compound, space group, case, theory, result
ordered In0.5Al0.5P, "P-4m2, #115", As atom occupying an In lattice site (As(In)), r2SCAN meta-GGA, Bader charge of the As atom in charge state +2 0.29 e; Bader charge of the As atom in charge state +1 0.35 e; Bader charge of the As atom in charge state 0 0.39 e; Bader charge of the As atom in charge state -1 0.22 e; Bader charge of the As atom in charge state -2 -0.02 e
bare AlSb(110) surface, -, "neutral As atom on Sb's site, slab model with a 1.61 nm² lateral cell", r2SCAN+rVV10, "top-layer As Bader charge -1.89 e; net atomic charge of As from Bader analysis, second layer -2.06 e; Bader atomic charge of As in layer 3 -2.04 e; QTAIM charge of the As atom in the fourth atomic layer -2.04 e; q_Bader(As), sixth atomic layer -2.04 e"
antimonselite (antimony selenide), -, As in an interstitial position (As(i)), r2SCAN+rVV10, Bader charge of the As atom in charge state +3 0.38 e; Bader charge of the As atom in charge state +1 0.24 e; Bader charge of the As atom in charge state -1 -0.22 e; Bader charge of the As atom in charge state -3 -0.25 e
ordered Mg0.125Zn0.875Se, "F-43m, #216", "As in an interstitial position (As(i)), alloy with an ordered atomic arrangement", r2SCAN meta-GGA, Bader charge of the As atom in charge state +1 0.13 e; Bader charge of the As atom in charge state 0 -0.28 e; Bader charge of the As atom in charge state -1 -0.47 e